Computed values

compound	space group	case	theory	remark	energy relative to the R-3c structure [meV/atom]
Ag2F3	R-3c	started as R-3	HISS	doubtful: it includes the strain energy of another functional's geometry	-0.020